Simulation summary

At the HSE06-D3(BJ)//r²SCAN+rVV10 level, the etch step F2(g) → F (on a further Si) + F (on a further Si and a further Si), with the surface's Si-Si parted (the first reaction of F2 near the Si-Si dimer bond of (*Ge)2(*SiF)SiF; Ge in place of two of the site's Si neighbours) on Si(100)-(2×1), with one F on each dimer atom (1.18 nm² cell) (remark: not checked against measurements) shows an energy of adsorption before the reaction step (negative if bound) of -0.02 eV and a reaction energy from the separated reactants to the product of -5.60 eV.
At the rev-vdW-DF2//r²SCAN+rVV10 level, the reaction O-H* + Sb(OEt)3 → O-Sb(OEt)2* + EtOH (first ligand exchange) on low-cristobalite SiO₂(101) with 4.9 single silanol groups per square nanometre (1.63 nm² cell) (remark: not checked against measurements) shows an energy of adsorption before reaction, with negative values for bound states of -1.18 eV, an overall reaction energy, from separated reactants to separated products of -0.67 eV, a ΔE_rxn from the separated reactants to the separated products, at the most favourable site found of -0.88 eV, an energy of reaction from isolated reactants to adsorbed products, before any product desorbs of -1.45 eV and an E_des of the gaseous product of 0.79 eV.